First-principles data

PET-OMAD-S+D3(BJ) (machine-learned potential) predicts that Al2GaInN4 [P-42m] (remark: without LO-TO splitting) has a maximum zone-center phonon frequency (no LO-TO splitting) of 684 cm^-1. GGA-PBEsol gives C [Fd-3m] ((111) biaxial strain, ε∥ = +1%, ε⊥ = 0) a computed E_gap of 3.96 eV. Experimentally, unstrained C (diamond, Fd-3m) has a band gap of 5.4 eV (298 K).